Computed values

We ran TASK on r2SCAN+rVV10 geometries on a short-circuited Ru(0001)/wurtzite AlN(0001)/Ru(0001) capacitor (8 cation planes thick, hcp Ru strained to fit the film, abrupt single-domain model, with 1 N added for each outermost cation at its top interface, polarized toward the top interface) (remark: not checked against measurements; sensitive to the k-mesh in the reference capacitor) and found that its Δ(E_CBM − EF) at the top interface relative to the stoichiometric termination is 0.12 eV.

When a polar Pca2_1 Hf0.5Zr0.5O2(001) slab between the (110) faces of two tungsten electrodes shorted together (8 cation planes thick, ordered alloy, bcc W strained to fit the film, abrupt single-domain model, polarization counted from cubic fluorite, with Sr in place of all the outermost cations and 1 O removed for each outermost cation at its top interface, polarized toward the top interface) is calculated with PBEsol on r2SCAN+rVV10 geometries (remark: not checked against measurements; the film became distorted at an interface), the Δ(E_CBM − EF) at the top interface relative to the stoichiometric termination is 0.55 eV.

When ferroelectric t-BaTiO3(001) (P4mm) between (001)-oriented platinum plates with no voltage across them (17-cation-plane film, TiO2-ended, fcc Pt epitaxially strained to the film, abrupt interfaces, one polar domain, outermost cation layer at the top interface 100 % Al, positive bound charge at the top interface) is calculated with LDA on r2SCAN+rVV10 geometries (remark: not checked against measurements; carriers spilled into the film in r2SCAN+rVV10, so barriers and fields reflect a pinned band edge, not the interface; carriers spilled into the film in r2SCAN+rVV10, so barriers and fields reflect a pinned band edge, not the interface in the reference capacitor), the Δ(E_CBM − EF) at the top interface relative to the stoichiometric termination is 0.04 eV.

We ran PBEsol on r2SCAN+rVV10 geometries on (001)-oriented polar orthorhombic Hf0.5Zr0.5O2 (space group Pca2_1) between short-circuited nitrogen-terminated TiN(111) electrodes (8 cation planes thick, ordered alloy, rock-salt TiN strained to fit the film, abrupt single-domain model, polarization counted from cubic fluorite, with 1 O added for each outermost cation at its top interface, polarized toward the top interface) (remark: not checked against measurements; an electrode reconstructed; an electrode reconstructed in the reference capacitor) and found that its Δ(E_CBM − EF) at the top interface relative to the stoichiometric termination is -1.85 eV.

We ran TASK on r2SCAN+rVV10 geometries on the W(110)/w-Al0.67Sc0.33N(0001)/W(110) capacitor in short circuit (8 cation planes thick, ordered alloy with zigzag chains of the rarer cation, bcc W strained to fit the film, abrupt single-domain model, with 2/3 N added for each outermost cation at its top interface, polarized toward the top interface) (remark: not checked against measurements) and found that its Δ(E_CBM − EF) at the top interface relative to the stoichiometric termination is 0.58 eV.

When (001)-oriented polar orthorhombic Hf0.5Zr0.5O2 (space group Pca2_1) between short-circuited oxygen-terminated RuO2(100) electrodes (8 cation planes thick, ordered alloy, rutile RuO2 strained to fit the film, abrupt single-domain model, polarization counted from cubic fluorite, with 1/2 O removed and 1/2 F added for each outermost cation at its top interface, polarized away from the top interface) is calculated with TASK on r2SCAN+rVV10 geometries (remark: not checked against measurements; sensitive to spin; sensitive to spin in the reference capacitor; the reference film became distorted at an interface), the Δ(E_CBM − EF) at the top interface relative to the stoichiometric termination is -0.61 eV.